Crystal & Space group & Case & Functional & Remark & Result \\
\hline
AgZn$_2$InO$_4$ & #121 & -1% [110] uniaxial strain & DFT (r2SCAN) & - & lowest optical phonon frequency at Γ (imaginary shown as negative) 49.23 1/cm \\
CdHgSe2 & R3m & - & r2SCAN+rVV10 & - & lowest optical phonon frequency at Γ (imaginary shown as negative) 18.41 1/cm \\
Y$_4$CNO$_2$ & #139 & - & DFT (PBEsol) & - & lowest optical phonon frequency at Γ (imaginary shown as negative) 176.3 1/cm; basal-plane resistivity due to electron-phonon scattering at room temperature 20.96 μΩ·cm; 300 K lattice-scattering resistivity along c 22.16 μΩ·cm; electron-phonon interaction constant lambda 0.312; electronic mean free path ℓ at room temperature 10.40 nm \\
B2 PdAl & #221 & +1.2% biaxial strain parallel to (001) & DFT-LDA & doubtful: the k-mesh, or the interpolation on it, may be too coarse & lowest optical phonon frequency at Γ (imaginary shown as negative) 236.4 1/cm \\